Q: What does PBEsol at r2SCAN's lattice give for the (P_{In} + P_{In}) complex in zinc-blende indium phosphide (charge 0, C1 symmetry) (remark: further local modes may be missing)?
A: The mean distance from P to 2 P neighbours (for the defect's P with the shorter distance to its nearest P, 64-site cell, one k-point) is 2.231 Å and the mean distance from P to 3 P neighbours (for the defect's P with the longer distance to its nearest P, 64-site cell, one k-point) is 2.299 Å.